We ran r2SCAN+rVV10 on a C atom (bonded to 2 H and 2 C; the higher in binding energy of 2 such) of gaseous butanethiol (BuSH) (isolated molecule) and found that its internuclear distance of the carbon-hydrogen bond is 1.10 Å, its minimum C–C bond length is 1.52 Å and its maximum C–C bond length is 1.53 Å.
When CFCO* → CCO* + F* on Cu(111) is calculated with harmonic transition-state theory on RPBE//rev-vdW-DF2, the lg(k_fwd/s⁻¹) at 200 °C is 10.7, the lg(k_fwd/s⁻¹) at 300 °C is 11.2, the lg(k_fwd/s⁻¹) at 400 °C is 11.6 and the log10 of the reverse rate coefficient in s⁻¹ per surface site at 300 °C, for unit coverages of the reacting species is -2.0.
We ran LAK on r2SCAN geometries on an In atom (bonded to 6 O; 2.58 Å from the defect) at an O vacancy (charge +2; the missing O was bonded to 1 In, 1 Ga and 2 Zn; nearest metals Zn at 2.0 Å, Zn at 2.3 Å, In at 2.6 Å, Ga at 2.9 Å and Ga at 3.2 Å) in amorphous multicomponent oxide with In, Ga and Zn cations in a mole ratio of 5:1:3 (remark: such values missed their lab check, which had only other elements; a learned potential made the glass; includes a lasting rearrangement of the glass) and found that its ¹¹⁵In nuclear quadrupole coupling constant (C_Q) is 204 MHz.
When F in an interstitial position (F_i) in germanium (Ge) (N_defect = 1e20 cm^-3, charge state -1, free-carrier scattering omitted) is calculated with r2SCAN + T-matrix and Boltzmann transport (remark: this method missed its lab check on dopants that give free carriers), the LTC at 300 K with the defect modelled as massless and altering only the interatomic force constants is 50.1 W/m-K.
When Al on Zn's site next to interstitial O in InGaZnO4 (space group P2/m) (Ga and Zn ordered in rows, charge -1, C1 symmetry) is calculated with RPBE at r2SCAN's lattice (remark: further local modes may be missing), the average distance between the defect Al and its 2 neighbouring O atoms in a supercell of 84 lattice sites sampled at a single k-point is 1.780 Å.
We ran ωB97M-V//ωB97X-D3(BJ) on gaseous Si(CF3)F (name: fluoro(trifluoromethyl)silicon) and found that its Si 3p character of the added electron's orbital in the geometry-optimised anion is 87 %, its F 2p character of the added electron's orbital in the geometry-optimised anion is 8 % and its r_rms of the extra electron's orbital in the relaxed anion is 1.9 Å.
We ran HSE06 on r2SCAN geometries on an In atom (bonded to 6 O; 4.00 Å from the defect) at interstitial H (charge -1; as H on metal; nearest metals Zn at 1.6 Å, In at 1.8 Å, In at 3.0 Å, Ga at 3.2 Å and In at 3.2 Å) in amorphous multicomponent oxide with In, Ga and Zn cations in a mole ratio of 4:1:1 (remark: such values missed their lab check, which had only other elements; a learned potential made the glass; usually not the lowest form at this charge) and found that its ¹¹⁵In nuclear quadrupole coupling constant (C_Q) is -104 MHz.
We ran DFT (LDA) on wurtzite-type Zn0.67Mg0.33O substituted with sodium on 4.17% of the cation sites and compensating oxygen vacancies on 2.08% of the oxygen sites (zero external stress, single Zn30Mg16Na2O47 SQS cell, lowest-lying free (unconstrained) switching path found, 48-f.u. cell) (remark: not checked against measurements; its saddle is one of uniform reversal) and found that its switching barrier E_b is 42.0 meV per formula unit.